With r2SCAN, we obtain for C substituting for N in WC-type NbN (substitution level 1/18) (remark: doubtful) a mean density of states in a window of roughly ±0.4 eV centred on EF of 0.165 states/eV per atom.